DFT results

At the RPBE//r2SCAN+rVV10 level, the etch step (*O)2Si(CH3)2 + H2O(g) → (*O)2Si(CH3)(OH) + CH4(g) (H2O replacing CH3) on amorphous SiO2 with 4.1 Si-CH3 per nm² (at the Si that starts bonded to O at 1.64, O at 1.65, C at 1.84 and C at 1.85 Å, whose 1.85 Å bond breaks, 1.45 nm² cell) (remark: not checked against measurements; may include the release of crowding strain; one patch of a glass that a learned potential made; one site of one small amorphous model) shows a reaction energy (from the separated reactants to the separated products) of -1.20 eV and a reaction energy (from the separated reactants to the adsorbed products, before desorption) of -1.01 eV.
At the r2SCAN+rVV10 level, a free-standing (101) slab of polar orthorhombic (Pca21) ZrO2 with 8 cation layers (polar axis c, in-plane lattice relaxed, with areas as cut, with 1 × (OH⁻ added on the positive face and H⁺ added on the negative face) per 37 Å² cell) (remark: not checked against measurements) shows a lower principal in-plane strain from the bulk's lattice (positive if tensile) of -2.86 %, a higher principal in-plane strain from the bulk's lattice (positive if tensile) of 0.90 % and an energy gained by relaxing the in-plane lattice of 22.7 meV per cation.
According to PBEsol, a 6-atom Rh cluster on W(110) (unreacted with the surface) (remark: the same calculation in r2SCAN+rVV10 missed its lab check) has an energy of the heaped or upright form less the flat-lying form of 3.15 eV.
According to r2SCAN, V_O near an interface of HfO2/SiO2/Si(001) (2.1 Å into the amorphous SiO2 from interface 2, the first interface of SiO2 with HfO2, at a site bonded to 2 Si) (remark: one site in one model; includes a wider rearrangement of the stack; not converged with the cell's size; the same calculation in HSE06 missed its lab check) has an effective correlation energy U (charge +1) of -0.87 eV.
At the HSE06 level, hafnium incorporated on the calcium sublattice in fluorite CaF2 (remark: spin-orbit coupling matters here, and is left out; less sure for a partly filled d or f shell; the host's gap may be too narrow) shows a transition level above valence band (+2/+1) of 6.99 eV, a transition level below conduction band (+2/+1) of 2.46 eV, a transition level above valence band (-1/-2) of 9.14 eV and a transition level below conduction band (-1/-2) of 0.31 eV.
According to optB88-vdW//rev-vdW-DF2, TaCl3 surface species on an Al3Ta(110) slab with aluminum termination (remark: the same calculation in rev-vdW-DF2 missed its lab check on binding energies) has a harmonic free energy of adsorption at 10 Pa (200 °C) of -2.60 eV, a harmonic free energy of adsorption at 10 Pa (300 °C) of -2.34 eV and a harmonic free energy of adsorption at 10 Pa (400 °C) of -2.08 eV.
According to RPBE on r2SCAN+rVV10 geometries, one Cu atom on free-standing monolayer 1H-MoS2 with Re in place of one Mo (remark: not checked against measurements; assumes that the spin changes freely) has a barrier to pass through the sheet from where it lands of 3.66 eV.
At the r2SCAN+rVV10//rev-vdW-DF2 level, the decomposition SiHCl3* → SiCl3* + H* over Si-terminated PtSi(011), indexed with b < a < c (remark: the same calculation in rev-vdW-DF2 missed its lab check) shows an activation barrier from the adsorbed reactant of 0.29 eV and an energy of the transition state relative to the gas-phase reactant of -0.12 eV.